HSE06 run on MgCd2SeTe2 [P1], S substituting for Se (next to 2 Cd and 2 Mg), 1 in 6 finished: calculated widest band gap in the vicinity of the Fermi level = 1.863 eV, calculated energy gap between occupied and unoccupied states = 1.863 eV